DFT results

Formula & Symmetry & Functional & Net moment [μB/atom] \\
\hline
CsAg₂AuTe₂ & P-1 & r²SCAN+rVV10 & 0.00 \\